First-principles data

SG4 predicts that Br-site Cl in a sheet of CaOBr (1 in 8) has an IP of 7.1 eV.
HSE06+D3 gives a sheet of HfSeH2 (space group R-3m) (1 layer) a cleavage energy of 0.3 J m⁻².
r2SCAN meta-GGA gives the neutral H interstitial in ordered Mg0.625Zn0.375 (space group P63/mcm) (32-atom cell) an average DOS within approximately ±0.4 eV of the Fermi level of 0.308 states/eV per atom.
OFR2 gives N-site C (next to 6 Ti) in Ti2HfN3 (space group P4/nmm) (1 in 24) an average DOS within approximately ±0.4 eV of the Fermi level of 0.382 states/eV per atom.
PET-OMat-S (machine-learned potential) gives PtLa3Te2 (space group I4/mmm) a frequency of the lowest Γ-point optical mode (negative values denote imaginary frequencies) of 42.28 cm-1.
DFT (PBEsol) gives Ag6Ti2ZrHf3 (space group Cmm2) a longitudinal sound speed in the polycrystalline material of 4.444 km/s, a polycrystalline transverse sound velocity of 2.343 km/s and a Debye temperature from elastic constants of 296.8 K.
DFT (PBEsol) gives BeNaP (space group P-6m2) (remark: without LO-TO splitting) a highest Γ-point phonon frequency of 662 cm-1.
DFT-LDA predicts that ordered AuAl0.5Ga0.5GeSe4 (space group C2) (remark: doubtful: it includes the strain energy of another functional's geometry) has a ΔH_f of -0.3 eV atom⁻¹.
PET-OMAD-S (machine-learned potential) gives As-site W in Cu3AsS2Se2 (space group Fmm2) (1 in 4) a ΔE_sub of -0.3 eV.
r2SCAN+rVV10 predicts that a neutral missing C atom in LaRbSiC4N8 (space group I-4) (30-atom cell) has a total spin magnetic moment of the cell of 2 μ_B and a largest local magnetic moment (spin contribution) of 0.652 μ_B.
HSE06 hybrid DFT predicts that a ZnNi2Mn(110) slab (space group Fm-3m) (6.0 Å film) has an average DOS within approximately ±0.2 eV of the Fermi level of 0.255 states/eV per atom and a largest local magnetic moment (spin contribution) of 4.249 μ_B.
MACE-MPA-0 (machine-learned potential) gives V2WB6 (space group P6/mmm) a ΔH_f of -0.5 eV atom⁻¹.
GLLB-SC predicts that Ga2SiSe (space group I-42d) has an orientationally averaged effective hole mass (harmonic average) of 0.218 m₀.
HSE06 hybrid DFT predicts that a Co6Ru(10-11) slab (space group R-3) (4.1 Å film) has an average DOS within approximately ±0.2 eV of the Fermi level of 0.118 states/eV per atom, a spin polarization near E_F of 58.95 % and a largest local magnetic moment (spin contribution) of 2.320 μ_B.
DFT (PBEsol) predicts that O-site S (5-fold site) in TiPrNaO4 (space group P4/nmm) (12.5% S) has an average DOS within approximately ±0.4 eV of the Fermi level of 0.840 states/eV per atom, a spin polarization near E_F of 96.78 %, a total spin magnetic moment of the cell of 3.982 μ_B and a largest local magnetic moment (spin contribution) of 1.911 μ_B.
PET-MAD-S 1.6 (machine-learned potential) predicts that a neutral Au vacancy (site 2 of 2) in PdAu2In (space group I-4m2) (32-atom cell, from the pure elements) has a ΔE_f of 0.5 eV.
DFT (PBEsol) predicts that Sb-site In in Sc6Sb2P (space group P-62m) (8.33% In) has an average DOS within approximately ±0.4 eV of the Fermi level of 1.214 states/eV per atom.
SevenNet-l3i5 (machine-learned potential) gives Cs2AlH5 (space group P4/mmm) a bulk modulus B of 17 GPa.
r2SCAN meta-GGA gives neutral interstitial In in InY3La12 (space group P4/mmm) (32-atom cell, from the pure elements) a ΔE_f of -0.1 eV.
WC predicts that a CoRuCaSi2(100) slab (space group I-4m2) (12.0 Å film) has a work function φ of 3.9 eV.
HSE06 hybrid DFT predicts that neutral interstitial F in PbFrCO3F (space group P-6m2) (28-atom cell) has a computed E_gap (HOMO-LUMO) of 0.000 eV.
DFT (PBEsol) predicts that Mn2VNb (space group P4/mmm) has an atomic volume of 13 Å^3/atom.
DFT (PBEsol) gives Ni2PtFeMn2 (space group P4mm) a polycrystalline transverse sound velocity of 2.732 km/s and a Debye temperature from elastic constants of 393.9 K.
HSE06 hybrid DFT predicts that Ba-site La in Ni3Ba (space group P63/mmc) (1 in 8) has an average DOS within approximately ±0.4 eV of the Fermi level of 0.535 states/eV per atom.